DFT results

TiBiFe2O6 [R3] by rSCAN => density of states within about 0.2 eV of the Fermi level 0.701 states/eV per atom, largest spin moment on one atom 3.780 μB
Li2FeSiO4 [Amm2] by PET-OMat-S (machine-learned potential) => bulk modulus 45 GPa
AlB3N4 [Pmm2], at 3 GPa by PBE+D3(BJ) => lattice constant a 2.628 Å, lattice constant b 6.204 Å, lattice constant c 4.694 Å, density 2.505 g/cm³, mean distance to the nearest neighbour 1.494 Å, shortest distance from B to its first shell of neighbours 1.361 Å
delta′-LiAl3 [Pm-3m] by PBE+D3 (remark: without LO-TO splitting) => top optical phonon 367 cm-1
RbBa4Sb3O [I4/mcm], +2% equibiaxial strain in (001), other strain components zero by GGA-PBE => mean distance to the nearest neighbour 2.909 Å, shortest distance from O to its first shell of neighbours 2.550 Å, longest distance from O to its first shell of neighbours 2.550 Å
CuNi3Al4 [P4/mmm] by SevenNet-0 (machine-learned potential) (remark: without LO-TO splitting) => top optical phonon 328 cm-1
CuPt-ordered Ga2PAs, in the unit cell of Al2PAs by GGA-PBEsol => bulk modulus 72 GPa
ScPd4AuZn2 [R-3m] by GGA-PBE => density 10.42 g/cm³, mean distance to the nearest neighbour 2.700 Å, lattice constant a 4.463 Å, lattice constant c 22.12 Å, mean distance from the Sc site to its 8 nearest neighbours 2.714 Å
Ga2B2AsPSb2 [Pm] by PET-OMat-S+D3(BJ) (machine-learned potential) => bulk modulus 80 GPa
MoC [P63/mmc] by optB88-vdW => density of states within about 0.2 eV of the Fermi level 0.337 states/eV per atom
AlGaN2 [P3m1], -1% uniaxial strain parallel to [1-100] by optB86b-vdW => volume 11.0 Å³/atom
Ga3PAsSb [Imm2] by HSE => theoretical band gap 1.07 eV